DFT results

rev-vdW-DF2 gives the step cyclo[C(CH2CH3)(SiCl2)CHCHCHCH]* → (C5H4Et)* + SiCl2* on Ni/Si-terminated NiSi(010) (axes b < a < c) a C-Si bond length in the transition state (breaking bond) of 2.56 Å, a ν_imag of the transition state (magnitude, slab frozen) of 218 cm⁻¹, a transition-state net Bader charge of the adsorbate of -1.48 e and a ZPE(TS) − ZPE(reactant state) of -0.06 eV.
rev-vdW-DF2 predicts that the fragmentation of surface-bound SiBrCH3 into CH3 and SiBr adsorbates on ZrSi2(021) (Si as the terminating layer, unit cell edges c < a < b) has a C-Si bond length in the transition state (breaking bond) of 2.26 Å, a ν_imag of the transition state (magnitude, slab frozen) of 213 cm⁻¹, a transition-state net Bader charge of the adsorbate of -0.54 e and a ZPE(TS) − ZPE(reactant state) of -0.04 eV.
rev-vdW-DF2 predicts that the reaction SiH3CH3* → CH3* + SiH3* on Si-terminated IrSi(011) (axes b < a < c) precovered with 8.9 CH3 per nm² (slab area 1.57 × 10⁻¹⁴ cm² per cell) (remark: the layer has a lower arrangement that the search missed; the barrier may be too high, as the path starts above the reactants' lowest state; counts from the reactant's rearranged layer; the top may be too high, as its layer is in a higher form than the reactant's; the barrier may be too low, as DFT didn't follow the whole path) has a C-Si bond length in the transition state (breaking bond) of 2.65 Å, a ν_imag of the transition state (magnitude, slab frozen) of 330 cm⁻¹, a transition-state net Bader charge of the adsorbate of -0.32 e and a ZPE(TS) − ZPE(reactant state) of -0.08 eV.